First-principles data

gas-phase reaction BMe2(NEtMe) → BMe2(NHMe) + C2H4
functional: r2SCAN-D4//PBE0-D3(BJ)
remark: not checked against measurements
single-step barrier height in enthalpy at 298 K: 328.7 kJ/mol

gas-phase reaction Sn(NMe2)4 + NH3 → Sn(NH2)(NMe2)3 + HNMe2
functional: ωB97M(2)//PBE0-D3(BJ)
remark: not checked against measurements; the barrier from the reactants' complex may be much higher
enthalpy of activation at 298 K (one step, relative to separated reactants): 38.1 kJ/mol

gas-phase reaction Pt(acac)2 + H2 → PtH(acac) + Hacac, acac: acetylacetonato
functional: r2SCAN-D4//PBE0-D3(BJ)
remark: not checked against measurements; the saddle lies below the separated products; oxidative addition wasn't searched
enthalpy of activation at 298 K (one step, relative to separated reactants): 136.5 kJ/mol

the gas-phase ligand exchange In(CH3)3 + BCl3 → In(CH3)2Cl + BCl2CH3
functional: r2SCAN-D4//ωB97X-D3(BJ)
remark: not checked against measurements
ΔH‡ (298 K, singlet path, vs. separated reactants): 11.4 kJ/mol

gas-phase reaction SnH3(NHMe) → SnH4 + HN=CH2
functional: CCSD(T)//PBE0-D3(BJ)
remark: not checked against measurements
single-step barrier height in enthalpy at 298 K: 274.5 kJ/mol

gas-phase reaction Rh(acac)3 + H2 → RhH(acac)2 + Hacac, acac: acetylacetonato
functional: r2SCAN-D4//PBE0-D3(BJ)
remark: not checked against measurements; oxidative addition wasn't searched
enthalpy of activation at 298 K (one step, relative to separated reactants): 160.8 kJ/mol

the gas-phase reaction Y(OEt)3 → Y(OH)(OEt)2 + C2H4
functional: CCSD(T)//PBE0-D3(BJ)
remark: not checked against measurements
single-step barrier height in enthalpy at 298 K: 280.5 kJ/mol

gas-phase abstraction reaction of RhCl(CO)$_{2}$ with SiH$_{3}$ to give Rh(CO)$_{2}$ and SiH$_{3}$Cl
functional: CCSD(T)//ωB97X-D3(BJ)
remark: the same calculation in ωB97M-V missed its lab check on activation energies; the saddle lies below the separated products; its basis overbinds saddles with such heavy atoms, so the barrier is probably too low
enthalpy barrier at 298 K with respect to the free reactants on the doublet potential energy surface: -135.1 kJ/mol

gas-phase reaction MoO2Br2 + Si(OH)(OSiH3)3 → MoO2(OH)Br + SiBr(OSiH3)3, second reactant: a molecular model of a lone silanol; surface modeled: silica
functional: ωB97M-V//ωB97X-D3(BJ)
remark: not checked against measurements
ΔH‡ (298 K, singlet path, vs. separated reactants): 71.2 kJ/mol

gas-phase reaction Ge(NEtMe)4 → GeH(NEtMe)3 + MeN=CHMe
functional: PBE0-D3(BJ)
remark: not checked against measurements
single-step barrier height in enthalpy at 298 K: 281.2 kJ/mol
one-step entropy change on activation at 298 K and 1 bar: 5 J/(mol K)

gas-phase reaction SiH3Cl + HF → SiH3F + HCl
functional: PBE0-D3(BJ)
remark: not checked against measurements; the barrier from the reactants' complex may be much higher
enthalpy of activation at 298 K (one step, relative to separated reactants): 99.0 kJ/mol
activation entropy at 298 K and 1 bar for a single step, relative to separated reactants: -124 J/(mol K)

gas-phase reaction SiH2Cl2 + H2O → SiH2Cl(OH) + HCl
functional: CCSD(T)//PBE0-D3(BJ)
remark: not checked against measurements; the barrier from the reactants' complex may be much higher
enthalpy of activation at 298 K (one step, relative to separated reactants): 64.2 kJ/mol

bimolecular gas-phase exchange SiH(CH$_{3}$)$_{3}$ + Zn(C$_{2}$H$_{5}$)$_{2}$ → SiH(CH$_{2}$CH$_{3}$)(CH$_{3}$)$_{2}$ + Zn(C$_{2}$H$_{5}$)(CH$_{3}$)
functional: r2SCAN-D4//ωB97X-D3(BJ)
remark: not checked against measurements
ΔH‡ (298 K, singlet path, vs. separated reactants): 175.5 kJ/mol

the gas-phase reaction NH3 + cyclo[NHSiH2NHSiH2] → NH2SiH2NHSiH2NH2, second reactant: a molecular model of a silazane ring of two Si; surface modeled: silicon nitride
functional: ωB97M-V//ωB97X-D3(BJ)
remark: not checked against measurements; a structure keeps a stray imaginary mode
ΔH‡ (298 K, singlet path, vs. separated reactants): 61.9 kJ/mol

gas-phase reaction SnF4 + H2O → SnF3(OH) + HF
functional: PBE0-D3(BJ)
remark: not checked against measurements; the saddle lies below the separated products; the reactants first form a complex; the barrier from the reactants' complex may be much higher
enthalpy of activation at 298 K (one step, relative to separated reactants): -8.0 kJ/mol
activation entropy at 298 K and 1 bar for a single step, relative to separated reactants: -135 J/(mol K)

gas-phase reaction Ta(NEt)(OtBu)3 → Ta(NEt)(OH)(OtBu)2 + Me2C=CH2
functional: ωB97M(2)//PBE0-D3(BJ)
remark: not checked against measurements
single-step barrier height in enthalpy at 298 K: 239.5 kJ/mol

gas-phase reaction TeI2 + H2O → TeI(OH) + HI
functional: ωB97M-V//PBE0-D3(BJ)
remark: not checked against measurements; the barrier from the reactants' complex may be much higher
enthalpy of activation at 298 K (one step, relative to separated reactants): 142.6 kJ/mol
single-step Gibbs energy of the transition state relative to separated reactants at 298 K and 1 bar: 186 kJ/mol
single-step Gibbs energy of the transition state relative to separated reactants at 500 K and 1 bar: 217 kJ/mol
single-step Gibbs energy of the transition state relative to separated reactants at 700 K and 1 bar: 248 kJ/mol

gas-phase oxidative addition of HI to Co(CO)$_{3}$ to form CoHI(CO)$_{3}$
functional: r2SCAN-D4//ωB97X-D3(BJ)
remark: the same calculation in ωB97M-V missed its lab check on activation energies
enthalpy barrier at 298 K with respect to the free reactants on the doublet potential energy surface: -33.4 kJ/mol

the gas-phase reaction SbH2(OMe) → SbH3 + HCHO
functional: PBE0-D3(BJ)
remark: not checked against measurements
single-step barrier height in enthalpy at 298 K: 228.3 kJ/mol
one-step entropy change on activation at 298 K and 1 bar: -3 J/(mol K)

gas-phase reaction PH2(tBu) + NH3 → PH2(NH2) + isobutane
functional: r2SCAN-D4//PBE0-D3(BJ)
remark: not checked against measurements; the barrier from the reactants' complex may be much higher
enthalpy of activation at 298 K (one step, relative to separated reactants): 265.8 kJ/mol

gas-phase reaction Si(tBu)Cl3 → SiHCl3 + Me2C=CH2
functional: r2SCAN-D4//PBE0-D3(BJ)
remark: not checked against measurements
single-step barrier height in enthalpy at 298 K: 319.0 kJ/mol

the gas-phase ligand exchange MoO2I2 + Al(CH3)3 → MoO2(CH3)I + Al(CH3)2I
functional: PW6B95-D3(BJ)//ωB97X-D3(BJ)
remark: not checked against measurements; the saddle lies below the separated products
ΔH‡ (298 K, singlet path, vs. separated reactants): -45.5 kJ/mol

homogeneous gas-phase silylation step SiH$_{3}$N(CH$_{3}$)$_{2}$ + SiH$_{4}$ → CH$_{3}$N(CH$_{3}$)SiH$_{2}$SiH$_{3}$ + H$_{2}$
functional: PW6B95-D3(BJ)//ωB97X-D3(BJ)
remark: not checked against measurements
ΔH‡ (298 K, singlet path, vs. separated reactants): 214.0 kJ/mol

addition reaction WOF$_{4}$ + H$_{2}$ → WH(OH)F$_{4}$ in the gas phase
functional: CCSD(T)//ωB97X-D3(BJ)
remark: not checked against measurements; its basis overbinds saddles with such heavy atoms, so the barrier is probably too low
ΔH‡ (298 K, singlet path, vs. separated reactants): 203.6 kJ/mol

vapor-phase conversion of RuF5 and SiH2Cl2 into RuClF4 and SiH2ClF by exchange of ligands
functional: PW6B95-D3(BJ)//ωB97X-D3(BJ)
remark: not checked against measurements
quartet-path enthalpy barrier at 298 K measured from the separated reactants: -58.4 kJ/mol

gas-phase reaction HN(CH3)2 + cyclo[OSiH2OSiH2OSiH2OSiH2] → CH3N(CH3)SiH2OSiH2OSiH2OSiH2OH, second reactant: a molecular model of a siloxane ring of four Si; surface modeled: silica
functional: r2SCAN-D4//ωB97X-D3(BJ)
remark: not checked against measurements
ΔH‡ (298 K, singlet path, vs. separated reactants): 77.5 kJ/mol

gas-phase reaction HfCl4 + Si(OH)2(OSiH3)2 → Hf(OSi(OH)(OSiH3)2)Cl3 + HCl, second reactant: a molecular model of a geminal silanol; surface modeled: silica
functional: PBE0-D3(BJ)//ωB97X-D3(BJ)
remark: not checked against measurements; the saddle lies below the separated products; another of the model's groups binds in the highest saddle, which may lie too low
ΔH‡ (298 K, singlet path, vs. separated reactants): -26.1 kJ/mol

gas-phase reaction MoO2Br2 + SiH(OSiH3)3 → MoH(O)2Br + SiBr(OSiH3)3, second reactant: a molecular model of a hydride; surface modeled: silica
functional: r2SCAN-D4//ωB97X-D3(BJ)
remark: not checked against measurements
ΔH‡ (298 K, singlet path, vs. separated reactants): 95.3 kJ/mol

gas-phase proton-transfer reaction SiF$_{4}$ + HI → SiF$_{3}$I + HF
functional: PW6B95-D3(BJ)//ωB97X-D3(BJ)
remark: the same calculation in ωB97M-V missed its lab check on activation energies
ΔH‡ (298 K, singlet path, vs. separated reactants): 171.8 kJ/mol

gas-phase protolysis Si(CH3)3(N(CH3)2) + HCOOH → Si(CH3)2(N(CH3)2)(OCHO) + CH4
functional: r2SCAN-D4//ωB97X-D3(BJ)
remark: the same calculation in ωB97M-V missed its lab check on activation energies
ΔH‡ (298 K, singlet path, vs. separated reactants): 131.6 kJ/mol

the gas-phase ligand exchange MoCl4 + Zn(C2H5)2 → Mo(C2H5)Cl3 + Zn(C2H5)Cl
functional: ωB97M-V//ωB97X-D3(BJ)
remark: not checked against measurements; a lower saddle may exist
activation enthalpy at 298 K relative to the separated reactants on the triplet surface: -12.6 kJ/mol

gas-phase reaction Si3H8 + H2O → SiH(SiH3)2(OH) + H2
functional: r2SCAN-D4//PBE0-D3(BJ)
remark: not checked against measurements; the barrier from the reactants' complex may be much higher
enthalpy of activation at 298 K (one step, relative to separated reactants): 132.7 kJ/mol